At the HISS+SOC level, CaMgAu₂ (space group P4/mmm) shows a calculated band gap of 0.00 eV.

At the PBEsol level, a neutral V_La center (6-fold site) in La₄N₂O₃ (space group C2/m) (45-atom supercell) shows a total spin magnetic moment of the cell of 2.997 μB and a maximum spin magnetic moment on a single atom of 0.863 μB.

At the r²SCAN level, the (112̄0) surface plane of Hf₂GeN (space group P6₃/mmc) (d_slab = 8.0 Å) shows an E_vac − E_F of 3.48 eV.

At the r²SCAN level, a Ta_Nb center in a sheet of NbSn₃S₈ (1-in-4 replacement) shows a unit-cell edge length a of 3.598 Å, a lattice constant b of 12.88 Å, a separation of the outermost nuclei along the surface normal of 3.035 Å, an average distance from the dopant site to its 6 nearest neighbors of 2.479 Å and a relative change in area per atom of -0.017 %.

At the HSE06 level, the (11-20) surface of FrRuF6 (space group R-3m) (4.1 Å film) shows a CBM depth below vacuum of 5.42 eV.

According to PBEsol, Tl₂CrFeF₆ (space group I4/mmm) has a unit-cell edge length a of 5.790 Å and a c-axis lattice parameter of 8.879 Å.

At the PBEsol level, a neutral Ga_Au center (11-fold site) in Au₈Ga₂Sb (space group P1̄) (33-atom supercell) shows a density of states N(E) averaged over approximately E_F ± 0.4 eV of 0.296 states/eV per atom.

According to rev-vdW-DF2, an isolated sheet of TaPtSe₃Te (space group Cm) (2-layer slab) (remark: doubtful) has an E_vac − E_F of 4.37 eV.